Calculated properties

When neutral In on the Pt site in cubic LaPt₄In (space group #216) (periodic cell with 24 atoms) is calculated with PBEsol, the average outward relaxation of the first-neighbor shell around the defect is -0.009 Å and the displacement d_max of the most displaced host atom is 0.164 Å.
We ran PBEsol on a neutral K vacancy in KZnLaH6 (space group P3m1) (54-atom cell) and found that its average outward relaxation of the first-neighbor shell around the defect is -0.001 Å and its displacement d_max of the most displaced host atom is 0.108 Å.